Calculated properties

[rev-vdW-DF2] TiBr2 adsorbate on a Si/Ti-terminated (131) slab of C54-type TiSi2 (bulk axes a < b < c): shortest bond from adsorbate Ti to surface Si = 2.53 Å, shortest bond from adsorbate Ti to surface Ti = 2.97 Å, shortest bond from adsorbate Br to surface Ti = 2.59 Å, Ti-Br bond length within the adsorbate = 2.51 Å